Computed values

ZnSnSi2O7 (space group C2) was studied in r2SCAN, where its enthalpy of formation equals -2.43 eV atom⁻¹.